First-principles data

| Formula | System | Functional | Remark | Result |
|---|---|---|---|---|
| buckled-dimer Si0.5Ge0.5(100)p(2×2) surface without adsorbates | Mo atom (bonded to 2 O and 2 Cl, and to Ge of the surface) of intact adsorbed MoO2Cl2, at a coverage of 0.82/nm² | r2SCAN on r2SCAN+rVV10 geometries | one random arrangement of the alloy; at best metastable, as a reacted form is lower; less sure, as electrons probably drifted into a level that the hole pulls down | Bader charge of Mo (with the core hole, counting its charge) 1.70 e; adsorbate's gain of Bader electrons with the core hole (which overstates the charge transfer) 0.88 |
| the gas-phase oxidative addition RhH(PF3)3 + CH4 → RhH2(CH3)(PF3)3 | - | r2SCAN-D4//ωB97X-D3(BJ) | the same calculation in ωB97M-V missed its lab check on transition metals' reaction enthalpies | reaction enthalpy at 298 K 29.7 kJ/mol |
| surface-hydroxylated m-HfO2(-111) (2.3 OH_t and 2.3 OH_br per nm²) | C atom (in C9H23HfN3; bonded to 3 H and N; one of 3 alike) of the adsorbed product of the step O-Hf(NEtMe)3* + O → O-Hf(NEtMe)2(NMeCHMe)* + OH (earlier: Hf(NEtMe)4 binds at O-H and loses NEtMe as HNEtMe), at a coverage of 0.76/nm² | PBEsol ΔSCF on r2SCAN+rVV10 geometries | its lab check passed, but had no case like this; the product may have lower forms | core-level C 1s binding energy (from the vacuum level of the adsorbate-free surface, calibrated to one measured line) 290.16 eV |
| 4H-SiC (space group P6₃mc) with 1.56% of the Si atoms replaced by Se (7.6×10²⁰ cm⁻³) | neutral impurity under periodic boundary conditions, cubic-like (k) site surrounded by 4 C, site-symmetry group 3m, cell held at the undoped r2SCAN lattice, without spin-orbit coupling | HSE06 on r2SCAN geometries | not checked against measurements | computed band gap of the undoped host 3.136 eV |